First-principles data

Compound & Case & Method & Ga-Sb distance (bond to the leaving group) [Å] & Magnitude of the imaginary frequency [cm-1] \\
\hline
second transition state for Ga–Sb bond cleavage in Ga(OH)2(H2O)-SbH2 (GaSb cluster model) by HBr in aqueous solution & 3 further explicit waters, etchant at 1 mol/L, its parts already together, a path on which the metal first binds the new group; at this point: H transfer & B3LYP-D4/C-PCM & 2.637 & 816 \\